Simulation summary

Q: What does DFT (r2SCAN) give for HfRu2RhB (P4/mmm)?
A: The bandgap calculated with spin–orbit coupling (SOC) is 0.00 eV.

Task: estimate the DFT (r2SCAN) result for Mn2Ir5SnB2 (P4/mbm).
Answer: bandgap calculated with spin–orbit coupling (SOC) 0.00 eV

Q: What does hybrid DFT (HSE06) give for Sn3AsTe2 (C2/c)?
A: The bandgap calculated with spin–orbit coupling (SOC) is 0.00 eV.

Task: estimate the DFT (r2SCAN) result for Pt5Ge (C2/m).
Answer: bandgap calculated with spin–orbit coupling (SOC) 0.00 eV

Task: estimate the DFT (r2SCAN) result for Pd9BiSb2 (P4/mmm).
Answer: bandgap calculated with spin–orbit coupling (SOC) 0.00 eV

Q: What does hybrid DFT (HSE06) give for GdBi3V4O16 (C222)?
A: The bandgap calculated with spin–orbit coupling (SOC) is 3.76 eV.

Task: estimate the hybrid DFT (HSE06) result for Ca4AgInN2 (Amm2).
Answer: bandgap calculated with spin–orbit coupling (SOC) 0.00 eV

Task: estimate the DFT (r2SCAN) result for Hf3TiRh2 (P4/mmm).
Answer: bandgap calculated with spin–orbit coupling (SOC) 0.00 eV

Q: What does hybrid DFT (HSE06) give for Pd4Au3Ga (I4/mmm)?
A: The bandgap calculated with spin–orbit coupling (SOC) is 0.00 eV.

Task: estimate the r2SCAN+rVV10 result for Y5Sb4 (P63/mcm).
Answer: bandgap calculated with spin–orbit coupling (SOC) 0.00 eV

Task: estimate the hybrid DFT (HSE06) result for GeTeSe (Immm).
Answer: bandgap calculated with spin–orbit coupling (SOC) 0.00 eV

Task: estimate the DFT (r2SCAN) result for MnAu6Zn8 (R-3).
Answer: bandgap calculated with spin–orbit coupling (SOC) 0.00 eV

Q: What does DFT (r2SCAN) give for PaMnFeP2 (I-4m2)?
A: The bandgap calculated with spin–orbit coupling (SOC) is 0.00 eV.

Q: What does r2SCAN+rVV10 give for PtRh5Te12 (C2/m)?
A: The bandgap calculated with spin–orbit coupling (SOC) is 0.00 eV.

Q: What does hybrid DFT (HSE06) give for AgZn2Te3 (Cc)?
A: The bandgap calculated with spin–orbit coupling (SOC) is 0.00 eV.

Task: estimate the hybrid DFT (HSE06) result for AuTe2S (P-1).
Answer: bandgap calculated with spin–orbit coupling (SOC) 0.00 eV